Calculated properties

We ran transition-state theory on r²SCAN+rVV10 on the reaction HfCp2Cl2 → C10H9Cl2Hf* + H* (by C-H scission; HfCp2Cl2 = dichlorobis(cyclopentadienyl)hafnium) at a full inhibitor layer of aniline (bound by aniline → C6H6N* + ½ H2; 2.0 per nm²) on clean tungsten (110) surface (lateral cell area 1.48 nm², under 10 Pa of gas) (remark: not checked against measurements; with estimated vibrations) and found that its activation energy of the reaction from the adsorbed state, from the local Arrhenius slope at 250 °C is 0.49 eV, its base-10 logarithm of the Arrhenius A factor for reaction from the adsorbed precursor state in s⁻¹ at 250 °C is 13.1, its log10 of the rate constant from the adsorbed state in s⁻¹ at 250 °C is 8.4, its log10(k_rev/s⁻¹) at 250 °C is 3.6 and its log10 of the reaction probability per surface collision at 250 °C is -0.3.
When a phosphorus-for-oxygen substitution (P_O) in quartz (silicon dioxide) (P3₂21) (charge 0, spin 1/2, about C1 symmetry, nucleus: O with 2 Si at 1.61 Å, 2.97 Å from the atom with the most spin) is calculated with HSE, the ¹⁷O isotropic hyperfine coupling constant is -10.4 MHz, the uniaxial hyperfine constant b of the oxygen-17 nucleus (A∥ = a + 2b) is -2.18 MHz, the ¹⁷O quadrupole coupling constant is -5.58 MHz, the EFG asymmetry parameter η is 0.12, the N↑ − N↓ in the atom's Voronoi cell is 0.019 electrons and the PAW-sphere s spin population of the atom is 0.001 electrons.
We ran r²SCAN on an In atom (bonded to 5 O; 3.77 Å from the defect) at interstitial H (charge -1; as H on metal; nearest metals In at 1.8 Å, Ga at 2.6 Å, Zn at 2.7 Å, Zn at 2.7 Å and In at 2.7 Å) in In-Ga-Zn oxide (amorphous, 2:1:1 metal atomic ratio) (remark: not checked against measurements; a learned potential made the glass; usually not the lowest form at this charge; includes a lasting rearrangement of the glass; without the cell's charged background, about 0.2 eV higher per unit of positive charge; with the core hole its sign may differ) and found that its initial-state ΔBE(In 1s) vs. the In mean in the defect-free film is 0.13 eV and its initial-state In 1s core-level shift (CLS) from the same atom's binding energy in the pristine structure is -0.10 eV.
When bis(ethylcyclopentadienyl)ruthenium adsorbed on a full inhibitor layer of (dimethylamino)trimethylsilane (bound by SiMe3(NMe2) → SiC4H12N* + CH3*; 0.9 per nm²) on Al₂O₃ (amorphous, bare surface) (lateral cell area 1.11 nm², under 10 Pa of gas) is calculated with transition-state theory on rev-vdW-DF2//r²SCAN+rVV10 (remark: not checked against measurements; one patch of a glass that a learned potential made; with estimated vibrations), the log₁₀ of the equilibrium fractional surface coverage of the undissociated molecule at 250 °C, reactions excluded is -4.4.
When gaseous AsH2(NCO) (name: (isocyanato)arsine) is calculated with CCSD(T)//ωB97X-D3(BJ) (remark: not checked against measurements), the ionisation energy (vertical) is 10.12 eV, the adiabatic ionisation energy is 9.63 eV, the electron affinity E(optimized neutral) − E(optimized anion) is 0.71 eV and the E(neutral) − E(anion) at the anion's equilibrium geometry is 2.60 eV.
We ran HSE on V_O + 2 H near the amorphous SiO₂/amorphous InGaZnO₄ interface, model 2 (5.7 Å deep in a-SiO₂, measured from interface 1) (remark: one site in one model) and found that its total spin magnetisation in charge state 0 is 0.00 μ_B.
When the fragmentation pathway [InBr₃(C₂H₄)]⁺ → InBr₂(C₂H₄) + [Br]⁺ (gas phase) is calculated with ωB97M-V//ωB97X-D3(BJ) (remark: not checked against measurements), the dissociation energy D_0 is 5.43 eV.
When the reaction O(surface) + 1/2 S2(g) → S(surface) + 1/2 O2(g) on initially bare bixbyite In2O3(111), after replacing 6.8 O per nm² by S (lateral cell area of 1.78 nm²) is calculated with RPBE//r²SCAN+rVV10 (remark: not checked against measurements), the coverage-averaged reaction energy, 0 → this coverage is 0.91 eV.
When a silver-for-zirconium substitution (Ag_Zr) in ferroelectric orthorhombic zirconium dioxide (Δμi = 0 for all elements, relative to the elemental phases) is calculated with r²SCAN with HSE06 band edges (remark: not checked against measurements), the formation energy ΔEf with the Fermi level at the center of the bandgap is 10.67 eV and the most stable charge state with the Fermi level at midgap is -2 e.
When the reaction SiH2Cl2(g) → SiH2Cl* + Cl* (dissociative adsorption; the two halves go to facing atoms of two dimer rows) at whichever two nearby dimer atoms give the lowest path (bare Ge and bare Ge) on bare Ge(001)-(2×1) surface, biaxial strain +1.5% (2.64 nm² slab cell) is calculated with r²SCAN+rVV10, the product-state bond length of the newly formed Si–Ge bond is 2.38 angstrom and the product-state bond length of the newly formed Cl–Ge bond is 2.22 angstrom.
We ran ωB97M-V//ωB97X-D3(BJ) on the exchange reaction BF₃(g) + BCl₃(g) → BClF₂(g) + BCl₂F(g) (remark: not checked against measurements) and found that its enthalpy of reaction at 298 K is 2.5 kJ mol⁻¹, its ΔG_rxn (100 °C, 1 bar) is -4.5 kJ mol⁻¹, its ΔG_rxn (200 °C, 1 bar) is -6.4 kJ mol⁻¹, its ΔG_rxn (300 °C, 1 bar) is -8.3 kJ mol⁻¹ and its ΔG_rxn (400 °C, 1 bar) is -10.2 kJ mol⁻¹.
We ran HSE on a Si dangling bond (Si_2O≡Si•) near the interface of the HfO₂/SiO₂ stack with Si(001) (model 2) (0.5 Å into the Si from interface 1, the upper (001) face of Si against SiO2, total charge +1, reaction: Si-H + H on an anion → bare Si + H2) (remark: one path at one site in one model; the reactants have a lower arrangement; this method missed its lab check) and found that its initial state (IS) energy with the noninteracting neutral dangling bond, H₂ gas molecule and Si valence-band-edge hole as the reference is -0.45 eV.
When the electron-attachment-induced cleavage of vapor-phase CH₃Br into neutral CH₂Br and the atomic hydrogen anion is calculated with CCSD(T)//ωB97X-D3(BJ) (remark: not checked against measurements), the Eth (thermochemical, 0 K) is 3.54 eV.
When the polar Pca2₁ phase of Hf₀.₅Zr₀.₅O₂ doped with N on 9.38% of anion sites and compensated by vacancies on 4.69% of O sites (fully relaxed, single Hf₁₆Zr₁₆O₅₅N₆ SQS) is calculated with GGA-PBEsol (remark: not checked against measurements; a more distorted form of the stress-free polar phase is lower), the orientationally averaged ε∞ is 5.63.
When a single Ru adatom on a pseudomorphic Rh overlayer two atomic layers thick on Ru(0001) is calculated with GGA-PBEsol (remark: not checked against measurements; functionals disagree on its spin; the added element's arrangement is assumed), the hopping barrier along the easiest diffusion direction is 0.449 eV.
We ran PBEsol on HSE06 geometries on interstitial Zr in diamond cubic Si (Fd-3m) (charge +1, spin 3/2, about Td symmetry, nucleus: Si with 4 Si at 2.35 to 2.36 Å, 5.96 Å from the atom with the most spin, mean of 12 alike) and found that its N↑ − N↓ in the atom's Voronoi cell is 0.011 electrons.
When SiH2OCH3 adsorbed on Si-terminated ZrSi2(021) (axes c < a < b) is calculated with optB88-vdW//rev-vdW-DF2 (remark: the same calculation in rev-vdW-DF2 missed its lab check), the formation energy w.r.t. CH₄(g) + H₂O(g) + SiH₄(g) + H₂(g) is -1.00 eV.
When Ir(CH₂CHCH₂)₃* -> Ir(CH₂CHCH₂)₂(CH₂CCH₂)* + H* on IrSi(011) with Si termination, in the b < a < c setting is calculated with harmonic transition-state theory on RPBE//rev-vdW-DF2, the 200 °C forward rate constant, log10(k/s⁻¹) is 0.8, the 300 °C forward rate constant, log10(k/s⁻¹) is 3.1, the 400 °C forward rate constant, log10(k/s⁻¹) is 4.7, the log10(k_rev/s⁻¹) at 300 °C, per site at unit coverages is -1.0 and the log10 γ at 300 °C, γ = reaction probability per gas-surface collision is -10.5.
We ran HSE on a complex of a missing gallium atom and the hydrogen interstitial (v_Ga–Hᵢ) in CuAu-I ordered InGaAs₂ (P-4m2) (atomically ordered alloy, global-minimum geometry for each charge state q) (remark: not checked against measurements) and found that its thermodynamic transition level ε(0/-1) relative to the valence band maximum at a hydrostatic volumetric strain of -1.5% is 0.057 eV, its thermodynamic transition level ε(0/-1) relative to the valence band maximum at a hydrostatic volumetric strain of +1.5% is 0.089 eV, its ε(0/-1) − E_VBM at -2% biaxial (001) strain is 0.049 eV, its ε(0/-1) − E_VBM at +2% biaxial (001) strain is 0.127 eV, its Fermi level above EV at which the stable charge state changes between 0 and -1, for the lowest-energy defect orientation at -1% strain under uniaxial stress along [100], indexed on the tetragonal cell is 0.025 eV and its Fermi level above EV at which the stable charge state changes between 0 and -1, for the lowest-energy defect orientation at +1% strain under uniaxial stress along [100], indexed on the tetragonal cell is 0.053 eV.
When an O atom (bonded to 4 Zn; 3.48 Å from the defect) at an O vacancy (charge +2; the missing O was bonded to 1 Ga and 2 Zn; nearest metals Zn at 1.9 Å, Zn at 2.1 Å, Ga at 2.6 Å, Ga at 3.1 Å and Zn at 3.2 Å) in In-Ga-Zn oxide (amorphous, 1:1:2 metal atomic ratio) is calculated with LAK on r²SCAN geometries (remark: such values missed their lab check; a learned potential made the glass), the C_Q (e²qQ/h) of ¹⁷O is -1.70 MHz.
When the second transition state in the aqueous cleavage of the Si-O bond of Si(OH)3-OH by HF (no further explicit waters, etchant at 1 mol/L, associative path; at this point: Si-O breaks) is calculated with B3LYP-D4/C-PCM, the r(Si–O_leaving) is 2.187 angstrom and the imaginary frequency magnitude is 76 1/cm.
When 3C-SiC (F-43m) with P on 3.12% of the Si sites (1.5×10²¹ cm⁻³) (periodic array of neutral dopants, at the undoped r2SCAN lattice, no spin-orbit coupling) is calculated with TASK on r²SCAN geometries (remark: the same calculation in HSE06 missed its lab check), the Fermi energy referenced to the VBM is 2.623 eV, the conduction-electron optical mass m_opt is 0.352 m0 and the bare plasma energy is 2.43 eV.
We ran ωB97M-V//r²SCAN+rVV10 on the reaction O-H* + SiMe3(NMe2) → O-SiMe3* + HNMe2 (SiMe3(NMe2) = (dimethylamino)trimethylsilane) on hydroxylated monoclinic HfO₂(-111) slab with a terminal OH density of 2.3 nm⁻² and a bridging OH density of 2.3 nm⁻² (lateral cell area: 1.31 nm²) (remark: r2SCAN+rVV10 missed its lab check on barriers; the adsorbed and transition states count from slightly different forms of the surface; the reference surface relaxed to a lower form) and found that its activation energy Ea referenced to the adsorbed state is 0.84 eV.
We ran PBEsol ΔSCF on r²SCAN+rVV10 geometries on a C atom (in C7H18NSi, which has no bond to the surface; bonded to 3 H and Si; C-Si 1.87 Å) of reacted trimethyl(pyrrolidino)silane (turned into C7H18NSi (with H from the slab, with no bond to the surface)) on TiN(111), with a full layer of O in the places of the next N, and H on one O in three (coverage 1.08 per nm²) (remark: its lab check passed, but had no case like this; an idealized termination; other products may be lower; a charge-transfer final state, so the main line may lie higher) and found that its C 1s core-electron binding energy (CEBE) from EF on a scale anchored to one measured line is 286.15 eV.
We ran r²SCAN on Si_Al at the metastable Σ5 (310)[001] STGB in θ-CuAl₂ (solute concentration at the boundary of 1 atom/0.91 nm²) (remark: not checked against measurements) and found that its solute segregation energy to the energetically preferred site from a substitutional site in bulk CuAl₂ (negative if bound) is -0.44 eV.
We ran RPBE on r²SCAN geometries on vacancy-assisted manganese migration in tantalum disilicide (TaSi₂) (P6₂22) (substitutional on the Ta site, paired with V_Ta) and found that its transition-state manganese magnetic moment is 1.68 μ_B.
We ran scalar-relativistic LDA on the N + Sb system (two neutral atoms in free space) (lowest electronic state found, head-on collision, vs. center-of-mass energy) (remark: not checked against measurements) and found that its closest-approach distance at 1 eV is 1.423 angstrom, its closest-approach distance at 3 eV is 1.382 angstrom, its closest-approach distance at 10 eV is 1.284 angstrom, its closest-approach distance at 30 eV is 1.129 angstrom, its closest-approach distance at 100 eV is 0.890 angstrom and its closest-approach distance at 300 eV is 0.662 angstrom.
We ran GGA-PBEsol on CaNiIn₄ (Cmcm) (relaxed using the r2SCAN functional, a the shortest axis and b the longest) and found that its ⟨vF⟩ is 8.06 ×10⁵ m/s.
When a surface Cu atom (bonded to 9 Cu, and to O of the adsorbate; 0.1 Å above the adsorbate-free surface's top heavy atom; one of 4 alike) beside intact adsorbed O3 on bare Cu(111) (coverage 1.14 per nm²) is calculated with RPBE ΔSCF on r²SCAN+rVV10 geometries (remark: at best metastable, as a reacted form is lower), the Cu 2p3/2 core-electron binding energy (CEBE) from EF on a scale anchored to one measured line is 932.40 eV and the Cu 2p3/2 chemical shift referenced to the substrate's own Cu 2p3/2 line is -0.41 eV.
When the ionizing electron collision that splits a free PbCl molecule to give Cl + Pb⁺ + 2e is calculated with ωB97M-V//ωB97X-D3(BJ) (remark: not checked against measurements), the Eth (thermochemical, 0 K) is 10.22 eV.
When wurtzite AlN doped with 16.7% Y on the cation sites ((0001)-oriented film at +3% biaxial strain, single Al₄₀Y₈N₄₈ special quasirandom structure, monodomain) is calculated with r²SCAN+rVV10, the clamped-ion piezoelectric coefficient e33 is -0.32 C m⁻², the internal-strain part of the piezoelectric stress constant e33 is 2.65 C m⁻² and the clamped-ion elastic stiffness constant c33 is 369 GPa.
We ran GGA-PBEsol on a random distribution of B on the Si sublattice of nickel disilicide (NiSi₂) (Fm-3m) (Si-site fraction 4%, overall site fraction 2.9/100) and found that its RMS atomic displacement from lattice sites is 0.05 angstrom and its largest principal strain against the perfect crystal at equal volume (in any cell, uncertain by up to 2 points) is 0.5 %.